Simulation summary

Ti substituting for Ir at the Σ3 (112)[1-10] symmetric tilt grain boundary in CsCl-type IrAl, one solute atom per 0.88 nm² by RPBE (remark: not checked against measurements) => Rice-Wang change in the work of separation per solute atom (negative if embrittling) (solute at its most stable site on either fracture surface) -1.46 eV
Si(100)-2×1 surface saturated with H–Si–Si–OH dimers, all oriented the same way within a row, Al atom (in C6H19AlN3; bonded to 3 N, and to O of the surface) of reacted Al(NMe2)3 (turned into C6H19AlN3 (with H from the slab, on O)), coverage = 0.85/nm2 by r2SCAN on r2SCAN+rVV10 geometries (remark: the surface is metastable, as it has a lower form; other products may be lower) => Bader charge of Al (ground state) 2.43 e, Bader charge of Al (with the core hole, counting its charge) 2.81 e, adsorbate's gain of Bader electrons with the core hole (which overstates the charge transfer) 0.18
CH3* → CH2* + H* on Si-terminated NbSi2(10-12) with 11.7 Si/nm² preadsorbed, simulation cell of 1.53 nm² in the surface plane by rev-vdW-DF2 (remark: the layer has a lower arrangement that the search missed) => C-H distance in the transition state (breaking bond) 1.95 Å, magnitude of the transition state's imaginary frequency (rigid slab) 736 cm-1, net Bader charge on the adsorbate in the transition state -1.29 e, zero-point correction to the forward barrier -0.18 eV
alpha-Al2O3 (R-3c), Ga on Al's site next to interstitial O, charge -1, spin 1/2, about C1 symmetry, nucleus: Al with 6 O at 1.84 to 2.04 Å, 2.73 Å from the atom with the most spin by DFT-HSE06 (remark: this charge is never the stable one) => quadrupole coupling eQVzz/h of ²⁷Al -7.44 MHz, field-gradient asymmetry η 0.75, net spin on the atom (in its Voronoi cell) -0.005 electrons, net s spin on the atom (in its PAW sphere) -0.001 electrons, net p spin on the atom (in its PAW sphere) -0.002 electrons, net d spin on the atom (in its PAW sphere) -0.001 electrons
MoCl4* ⟶ MoCl3* + Cl* on a 7.4 nm⁻² Cl-precovered, Si-terminated Mo3Si(110) surface, simulation cell of 1.35 nm² in the surface plane by rev-vdW-DF2 (remark: the layer rearranges into a higher form than its reference, and a lower one may exist) => Mo-Cl distance in the transition state (breaking bond) 2.42 Å, magnitude of the transition state's imaginary frequency (rigid slab) 31 cm-1, net Bader charge on the adsorbate in the transition state -0.91 e, zero-point correction to the forward barrier 0.00 eV
monoclinic zirconium(IV) oxide, Zr self-interstitial, M_tot = 0 μ_B at q = 0, M_tot = 1 μ_B at q = -1, metastable state at q = 0 by DFT-HSE06 => transition level above valence band (0/-1) 4.86 eV, transition level below conduction band (0/-1) 0.43 eV
Re_n cluster (n = 4) adsorbed on a 1T-phase PtSe2 monolayer, most stable isomer not lying flat on the surface by r2SCAN+rVV10 (remark: the heaped form may be barely stable, or a saddle) => shortest Re-Re distance within the cluster 2.20 Å, shortest distance to a surface Se atom 2.37 Å, net Bader charge on the cluster 1.05 e, net Hirshfeld spin moment on the cluster 0.0 μB, adhesion energy against the free cluster frozen in this shape (positive if bound) 5.91 eV
galena (PbS) (Fm-3m), Sb on S's site by DD-RSH-CAM + a hydrogenic model with r2SCAN's band mass (remark: spin-orbit coupling matters here, and is left out; this method missed its lab check) => transition level above valence band (0/-1) 0.00 eV, transition level below conduction band (0/-1) 0.59 eV
amorphous In-Ga-Zn oxide (In:Ga:Zn = 5:1:3), Zn atom (bonded to 4 O and 1 H; to 5 O without the defect; 1.72 Å from the defect) at an O vacancy holding two H (charge 0; as two H on metals; the missing O was bonded to 2 In, 1 Ga and 1 Zn; nearest metals Zn at 2.1 Å, Ga at 2.1 Å, In at 2.2 Å, In at 2.3 Å and In at 3.4 Å) by DFT-r2SCAN (remark: such values missed their lab check; a learned potential made the glass) => quadrupole coupling C_Q of ⁶⁷Zn 15.2 MHz, field-gradient asymmetry η 0.13
IrCp(CO)2 adsorbed on Ir(211) precovered with 5.5 H per nm², 1.82 nm² cell by r2SCAN+rVV10//rev-vdW-DF2 (remark: the same calculation in rev-vdW-DF2 missed its lab check on clean surfaces; an adsorbate's ring lies on the surface, and has nearly left its metal; a pose with a barely broken bond is lower; an adsorbed state may be short-lived; it may split as it lands) => change in adsorption energy from the clean surface (positive if weaker) 1.27 eV
a Si vacancy near the interface of amorphous SiO2 on amorphous InGaZnO4, 1.8 Å into the amorphous SiO2 from interface 1 by HISS (remark: one site in one model; a metastable level in HSE06; includes a wider rearrangement of the stack; the same calculation in HSE06 missed its lab check) => transition level above valence band of amorphous InGaZnO4 (0/-1) 2.69 eV
slab model of the orthorhombic Pca21 ZrO2 (001) surface (free-standing, 6 cation layers), polar axis ∥ c, per 1×2 cell of 53 Å²: 2 OH⁻ on the positive face, 2 H⁺ on the negative face, 2 Ga-for-Zr substitutions, 1 O vacancy, with Ga in the surface cation layer at the positive end of the polarization by r2SCAN+rVV10 (remark: not checked against measurements; includes a lasting rearrangement of the host) => mean effective coordination number of Ga 4.45, mean bond length of Ga 1.907 Å, mean Bader charge of Ga 1.92 e, shortest distance from Ga to Ga 3.48 Å, shortest distance from Ga to O vacancy 2.57 Å, mean change in the bond vectors far from the dopants 0.01 Å